Computed values

CaLaSiI3 (P-3m1) by DFT (r2SCAN) -> formation energy -1.6 eV per atom
VCuLi2Se2S2 (Pmn21) by DFT (r2SCAN) -> lattice thermal conductivity in its best direction at 300 K by the Boltzmann equation in r2SCAN 4.16 W/(m K)